{"compound": "(001)-oriented Si with an otherwise Cl-saturated 2×1 surface reconstruction", "system": "reaction NH3(g) → NH2* + H* (dissociative adsorption) at the two atoms of one dimer (bare Si and bare Si), 2.36 nm² cell", "method": "r²SCAN+rVV10", "length of the newly formed N–Si bond in the product [Å]": 1.71, "length of the newly formed H–Si bond in the product [Å]": 1.49}
{"compound": "aqueous conversion of [Cd(NH2OH)(H2O)5]²⁺ (octahedral, singlet, ligand bound by 1 amine N, protonated at O on N) to [Cd(NH2OH)(H2O)4]²⁺ (trigonal bipyramidal, singlet, ligand bound by 1 amine N, protonated at O on N)", "system": "balanced by liquid water; ligand, in any protonation state: hydroxylamine", "method": "PBE0-D3(BJ)/SMD//B3LYP-D4 with no outer waters", "remark": "not checked against measurements", "standard Gibbs energy change (ΔG°, 25 °C) [kJ/mol]": 9.1}
{"compound": "solution-phase oxidation by HO2⁻ of the Si–Si linkage in Si(OH)3–SiH3 (a cluster mimicking silicon, with water as solvent)", "system": "4 further explicit waters, etchant at 1 mol/L, multistep oxidation", "method": "ωB97M-V/SMD//B3LYP-D4", "remark": "this method missed its lab check", "electronic energy change on forming the reactant complex from the isolated reactants [kJ/mol]": -79.1, "ΔE_elec of TS1 (Si-O formation) vs. separated reactants [kJ/mol]": -43.9, "ΔE_elec of the intermediate (adduct) vs. separated reactants [kJ/mol]": -71.9, "electronic energy of the second transition state relative to the separated reactants (Si-O forms, Si-Si breaks, O-O breaks and H transfer) [kJ/mol]": -38.0, "electronic energy of the product complex relative to the isolated reactants [kJ/mol]": -625.3}
{"compound": "unimolecular decomposition of CBr3I(g) to CBr3(g) and I(g)", "method": "B2GP-PLYP-D3(BJ)//ωB97X-D3(BJ)", "remark": "not checked against measurements", "dissociation energy at 0 K [eV]": 1.69}
{"compound": "one Ir atom on free-standing monolayer h-BN with a six-atom hole (one ring) whose 6 rim atoms each carry one H", "system": "where it lands", "method": "r²SCAN+rVV10", "remark": "this method missed its lab check", "d⊥ from the sheet mid-plane [Å]": 1.64}
{"compound": "ReSi", "space_group": "P2_13", "system": "r2SCAN structure", "method": "HSE06", "resistivity–mean free path product, constant-λ approximation [×10⁻¹⁶ Ω m²]": 14.8}
{"compound": "amorphous InGaZnO4 (a-InGaZnO4)", "system": "O atom (bonded to 1 In and 2 Ga; 3.35 Å from the defect) at interstitial H (charge +1; as a hydroxyl; nearest metals Ga at 2.4 Å, Ga at 2.5 Å, In at 2.5 Å, In at 2.6 Å and Zn at 3.3 Å)", "method": "r2SCAN", "remark": "not checked against measurements; a learned potential made the glass; without the cell's charged background, about 0.2 eV higher per unit of positive charge; with the core hole its sign may differ", "O 1s BE shift (initial state only) vs. mean O BE of the defect-free film [eV]": 0.14, "defect-induced initial-state shift in the O 1s binding energy of the same atom [eV]": 0.28}
{"compound": "InF3(01-12)", "system": "ligand transfer F* + SiCl2(CH3)2 → Cl* + SiFCl(CH3)2, which hands Cl to a top In atom (originally bonded to 6 F), 1.17 nm² cell", "method": "r²SCAN+rVV10", "ZPE correction to Ea (from the adsorbed state) [eV]": -0.01, "zero-point energy correction to the transition-state energy, relative to the separated reactants [eV]": 0.00, "ΔZPE_ads (before reaction) [eV]": 0.01, "zero-point contribution to the reaction energy with reactants and products both at infinite separation [eV]": 0.01}
{"compound": "Mo(NH)Br* → MoNBr* + H* on the Mo/N-terminated β-Mo2N(001) surface", "method": "optB88-vdW//rev-vdW-DF2", "remark": "this method puts whole depositions too far uphill", "energy change of the surface reaction, each species adsorbed on its own [eV]": 0.03}
{"compound": "non-crystalline Si3N4", "system": "reaction Si-N + HF → Si-F + H-N of one molecule with one Si-N bond, at one 1.74 Å bond picked as typical, with the attacked Si bonded to 4 N, and the leaving N to 3 Si at angles of 109° and 130° to the bond", "method": "r²SCAN+rVV10", "remark": "a learned potential made the glass; the molecule splits at another bond first; the attacked bond doesn't fully break", "change in zero-point energy on reaction (from the free molecule and the empty glass) [eV]": 0.15}
{"compound": "isolated slab with 5 metal-atom layers built from bulk antipolar Pbca ZrO2 in the (201) orientation", "system": "indexed on a 10.1 × 5.3 × 5.1 Å cell, bare", "method": "one-shot HSE06 on r²SCAN+rVV10 orbitals and geometries", "remark": "not checked against measurements; it may have no barrier to the lower form; only metastable; the k-mesh can miss a band edge", "electron affinity from the bulk band edge for the surface with the higher vacuum level [eV]": 2.16, "electron affinity measured from the bulk EC to the lower of the two surface vacuum levels [eV]": 1.87}
{"compound": "amorphous indium zinc oxide with an atomic In:Zn ratio of 1:5", "system": "O atom (neighbours Zn at 1.91 Å (which has 4 O), Zn at 1.92 Å (4 O), Zn at 1.92 Å (4 O); 2.51 Å from the defect) with the most spin in its sphere at interstitial H (charge 0; as H on metal; nearest metals Zn at 1.7 Å, Zn at 1.8 Å, Zn at 2.1 Å, Zn at 3.0 Å and Zn at 3.1 Å)", "method": "r2SCAN", "remark": "a learned potential made the glass; the structure isn't a minimum in HSE06; this form is never the stable one in HSE06", "s contribution to the local spin moment in the PAW sphere [electrons]": 0.003, "np↑ − np↓ within the atomic PAW sphere [electrons]": 0.137}
{"compound": "gas-phase reaction BH2(OSiMe3) → BH + SiMe3(OH)", "method": "transition-state theory on PBE0-D3(BJ)", "remark": "not checked against measurements; the saddle lies below the separated products", "common logarithm of the unimolecular rate coefficient in the high-pressure limit (s⁻¹), 200 °C": -38.6, "common logarithm of the unimolecular rate coefficient in the high-pressure limit (s⁻¹), 300 °C": -28.7, "common logarithm of the unimolecular rate coefficient in the high-pressure limit (s⁻¹), 400 °C": -21.8}
{"compound": "a-InGaZnO (In:Ga:Zn = 2:2:1)", "system": "In atom (bonded to 6 O and 1 H; to 6 O without the defect; 2.02 Å from the defect) at interstitial H (charge -1; as H on metal; nearest metals In at 1.8 Å, In at 2.0 Å, Ga at 2.8 Å, In at 3.1 Å and Zn at 3.2 Å)", "method": "LAK on r²SCAN geometries", "remark": "such values missed their lab check, which had only other elements; a learned potential made the glass; usually not the lowest form at this charge", "¹¹⁵In quadrupole coupling C_Q (eQV_zz/h) [MHz]": 153}
{"compound": "GeSi3", "space_group": "P-4m2", "system": "Ir on Si's site, an ordered alloy, on the 1c site with 4 Si neighbours at a mean 2.36 Å, with the pure elements as reservoirs", "method": "HSE06", "remark": "a hybrid suits this metal reservoir poorly; not checked against measurements", "defect formation energy with EF halfway between the VBM and CBM [eV]": 0.49, "lowest-formation-energy charge state at midgap [e]": 0.00, "defect formation energy at the valence band maximum (q = +1) [eV]": 0.04, "defect formation energy at the valence band maximum (q = 0) [eV]": 0.49, "defect formation energy at the valence band maximum (q = -1) [eV]": 1.20}
{"compound": "4H-SiC", "space_group": "P63mc", "system": "Cl on C's site next to interstitial N, 4H polytype, charge 0, Cs symmetry", "method": "HSE06 at r²SCAN's lattice", "average distance between the defect N atom and 2 neighboring Si atoms [Å]": 1.694}
{"compound": "AlHI on the (110) surface of molybdenum", "method": "RPBE//rev-vdW-DF2", "remark": "the same calculation in rev-vdW-DF2 missed its lab check; an adsorbate has partly split; some starts fell apart, so it may be short-lived", "reaction energy for formation from Al(s) and HI(g) [eV]": -2.32}
{"compound": "Zn–Cd pair (neutral atoms, isolated)", "system": "lowest electronic state found, relative to the separate atoms", "method": "scalar-relativistic r²SCAN", "remark": "not checked against measurements", "two-body interaction energy at 2.4 Å separation [eV]": 0.402, "two-body interaction energy at 2.6 Å separation [eV]": 0.111, "two-body interaction energy at 2.8 Å separation [eV]": -0.014, "two-body interaction energy at 3 Å separation [eV]": -0.060}
{"compound": "wurtzite AlN alloyed with Ti at 2.08% of the metal sites and C at 2.08% of the non-metal sites", "system": "stress-free, one quasi-random Al47TiCN47 cell", "method": "r²SCAN+rVV10", "average Born dynamical charge of C transverse to the c axis [e]": -2.15, "mean Z*zz of C (z ∥ c) [e]": -3.76}
{"compound": "gaseous ClO2F", "system": "name: fluorodioxochlorine", "method": "PBE0-D3(BJ)//ωB97X-D3(BJ)", "remark": "not checked against measurements", "vertical IE [eV]": 12.84, "adiabatic ionisation potential (AIP) for forming the cation as weakly bound fragments [eV]": 12.59, "electron affinity (vertical) [eV]": 0.28, "AEA (highly stretched anion) [eV]": 2.34, "vertical detachment energy of the anion (strongly elongated geometry) [eV]": 3.81}
{"compound": "SiHBr3* → SiHBr2* + Br* on the Si-terminated (10-11) surface of hexagonal MoSi2", "method": "harmonic transition-state theory on optB88-vdW//rev-vdW-DF2", "remark": "the same calculation in rev-vdW-DF2 missed its lab check on barriers; the saddle is mainly another motion than the bond's breaking; further bonds break past the saddle", "decadic logarithm of the forward rate coefficient in s⁻¹ at 200 °C": 8.8, "decadic logarithm of the forward rate coefficient in s⁻¹ at 300 °C": 9.5, "decadic logarithm of the forward rate coefficient in s⁻¹ at 400 °C": 9.9, "log10 γ at 300 °C, γ = reaction probability per gas-surface collision": -2.2}
{"compound": "the aqueous cleavage of the Si-Si bond of Si(SiH3)(OH)2-SiH3 (a cluster model of silicon) by HF with acetic acid", "system": "3 further explicit waters, etchant at 1 mol/L, its parts already together, associative path", "method": "ωB97M-V/SMD//B3LYP-D4", "remark": "this method missed its lab check", "in vacuo electronic energy contribution to the free energy of activation at 25 °C [kJ/mol]": 65.3, "implicit-solvent correction to the activation free energy at 25 °C [kJ/mol]": -56.0, "zero-point component ΔE_ZPE of the Gibbs activation energy at 25 °C [kJ/mol]": 2.1, "thermal enthalpy contribution to ΔG‡ at 25 °C [kJ/mol]": -1.0, "−TΔ‡S (25 °C) [kJ/mol]": 56.3}
{"compound": "gaseous TiCp(NEt2)3", "method": "PBE0-D3(BJ)", "μ [D]": 0.52, "E(HOMO) [eV]": -5.50, "calculated ΔE_HOMO-LUMO [eV]": 4.76, "zero-point correction [kJ/mol]": 1320.9, "S°_298 [J/(mol K)]": 711, "harmonic vibrational frequency of the most intense IR band [cm-1]": 1041}
{"compound": "the third transition state in the aqueous cleavage of the Ga-O bond of Ga(OH)2(H2O)-OSi(OH)3 (a cluster model of a silicate of Ga) by HCl", "system": "3 further explicit waters, etchant at 1 mol/L, its parts already together, a path on which the metal first binds the new group; at this point: Ga-O breaks", "method": "B3LYP-D4/C-PCM", "r(Ga–O_leaving) [Å]": 2.902, "imaginary frequency (absolute value) [cm-1]": 106}